DFT results

compound; theory; interfacial separation [angstrom]
Pd (111) deposited on Ca-terminated CaSnO₃ (010); r2SCAN+rVV10; 2.32
Pb (111) deposited on Si-terminated La₂SiO₅ (010); r2SCAN+rVV10; 2.48
V (110) deposited on MgF₂ (100); r2SCAN+rVV10; 1.87
CuAu (101) deposited on Sc₂O₃ (110); r2SCAN+rVV10; 2.07
Cr (110) deposited on YF₃ (111); r2SCAN+rVV10; 1.89
Al₃Sc (111) deposited on ZnF₂ (110); r2SCAN+rVV10; 1.52
CuZn (110) deposited on ZnGa₂O₄ (001); r2SCAN+rVV10; 1.74
Mo (110) deposited on tetragonal zirconia-type HfO₂ (101); r2SCAN+rVV10; 1.34
Cu(111) on Bi2O3(−101) (bismite structure); r2SCAN+rVV10; 1.76
Ta (110) deposited on LaScO₃ (100); r2SCAN+rVV10; 1.41
Fe (110) deposited on GaN (11−20); r2SCAN+rVV10; 1.82
Os (0001) deposited on PbWO₄ (101); r2SCAN+rVV10; 2.09
CuPd (110) deposited on α-cristobalite-type SiO₂ (001); r2SCAN+rVV10; 1.77
Pt (001) deposited on CaF₂ (110); r2SCAN+rVV10; 2.54
Ag(001) on ZrO2(001) (baddeleyite structure); r2SCAN+rVV10; 2.00
Cu (111) deposited on CdF₂ (111); r2SCAN+rVV10; 2.15
TiN (001) deposited on KTaO₃ (110); r2SCAN+rVV10; 2.11
CuZn (110) deposited on Sr-terminated SrSnO₃ (010); r2SCAN+rVV10; 2.61
Rh (111) deposited on baddeleyite-type HfO₂ (111); r2SCAN+rVV10; 1.73
Cd (0001) deposited on LaAlO₃ (10−10); r2SCAN+rVV10; 2.32
RuAl (110) deposited on Hf-terminated SrHfO₃ (101); r2SCAN+rVV10; 2.05
Pd(111) on TiSi2(111) (C49 structure); r2SCAN+rVV10; 1.48
Bi (0001) deposited on SrMoO₄ (112); r2SCAN+rVV10; 1.87
Mo (110) deposited on Nb₂O₅ (111); r2SCAN+rVV10; 1.34
Nb (110) deposited on YF₃ (010); r2SCAN+rVV10; 2.30
Al₃Sc (111) deposited on TiB (210); r2SCAN+rVV10; 1.82
Ag(001) on AlF3(01−12) (rhombohedral trifluoride structure); r2SCAN+rVV10; 2.12
Ag (111) deposited on YF₃ (010); r2SCAN+rVV10; 2.64
CuAu (101) deposited on WO₃ (010); r2SCAN+rVV10; 1.42
Cu₃Au (111) deposited on BaO-terminated BaSnO₃ (001); r2SCAN+rVV10; 2.76
Ru (0001) deposited on MoO₃ (100); r2SCAN+rVV10; 1.94
Pt(111) on Ti2N(111) (anti-rutile structure); r2SCAN+rVV10; 2.11